GaN, Ge-Mn pair (Ge(Ga)–Mn(Ga)), charge 0, spin 5/2, about C1 symmetry, nucleus: Ga with 4 N at 1.91 to 1.96 Å, 3.17 Å from the atom with the most spin
functional: PBEsol on HSE06 geometries
C_Q(⁶⁹Ga): -10.5 MHz
Voronoi atomic spin population ρ: 0.015 electrons